Simulation summary

Q: What does r2SCAN meta-GGA give for Ta₂HfMoP₄ (P3m1) (lattice parameters set to Ta₂NbMoP₄ values)?
A: The mean nearest-neighbour distance is 2.488 Å and the average Hf-site bond length (6 nearest neighbors) is 2.606 Å.

Q: What does rVV10 give for TaZr₂S₅Se (P3m1) (lattice parameters set to TaMo₂S₅Se values)?
A: The mean nearest-neighbour distance is 2.524 Å and the average Zr-site bond length (6 nearest neighbors) is 2.564 Å.

Q: What does r2SCAN meta-GGA give for ZrVB4 (P6/mmm) (on the lattice of TaVB4)?
A: The mean nearest-neighbour distance is 1.961 Å and the average Zr-site bond length (12 nearest neighbors) is 2.463 Å.

Task: estimate the r2SCAN meta-GGA result for Nb4Mo3Pt (Pmmm) (+4.5% biaxial strain in the (001) plane, other dimensions held).
Answer: mean nearest-neighbour distance 2.800 Å, shortest Pt nearest-neighbour distance 2.862 Å and maximum distance from Pt to its first-shell neighbors 3.407 Å

Q: What does r2SCAN meta-GGA give for WCo₂Cu (I4/mmm) (lattice parameters set to WRh₂Cu values)?
A: The mean nearest-neighbour distance is 2.653 Å and the average Co-site bond length (12 nearest neighbors) is 2.684 Å.

Task: estimate the r2SCAN meta-GGA result for Ag3AuInSn (P3m1) (on the lattice of Pd3AuInSn).
Answer: mean nearest-neighbour distance 2.765 Å and average first-shell bond length around the Ag site 2.944 Å

Q: What does r2SCAN meta-GGA give for alpha-silver aluminum oxide (+3% shear, axes [0001] and [11-20])?
A: The mean nearest-neighbour distance is 1.965 Å, the shortest Al nearest-neighbour distance is 1.917 Å and the maximum distance from Al to its first-shell neighbors is 1.918 Å.

Q: What does r2SCAN meta-GGA give for FrCs₂I₃Br₆ (C2/m) (lattice parameters set to FrCs₂I₃Cl₆ values)?
A: The mean nearest-neighbour distance is 2.906 Å and the average first-shell bond length around the Br site is 2.692 Å.

Q: What does r2SCAN meta-GGA give for NiAgGaAl (F-43m) (on the lattice of NiCuGaAl)?
A: The mean nearest-neighbour distance is 2.520 Å and the average Ag-site bond length (8 nearest neighbors) is 2.520 Å.

Q: What does r2SCAN meta-GGA give for PtPdCu6 (P4/mmm) (on the lattice of PtNiCu6)?
A: The mean nearest-neighbour distance is 2.549 Å and the average Pd-site bond length (12 nearest neighbors) is 2.555 Å.

Q: What does r2SCAN meta-GGA give for Lu₂SiS (R-3m) (lattice parameters set to Sc₂SiS values)?
A: The mean nearest-neighbour distance is 2.677 Å and the average Lu-site bond length (6 nearest neighbors) is 2.678 Å.

Q: What does r2SCAN meta-GGA give for CaMgTe2 (R-3m) (-3.6% biaxial strain in the (0001) plane, other dimensions held)?
A: The mean nearest-neighbour distance is 2.970 Å, the shortest Te nearest-neighbour distance is 2.927 Å and the maximum distance from Te to its first-shell neighbors is 3.100 Å.